Compound, Symmetry, Functional, ΔEf [eV per atom]
C2HgN2O2, C2/m, r2SCAN+D4, -0.3
In5GaNAs5, Cm, PET-OMat-S (machine-learned potential), -0.1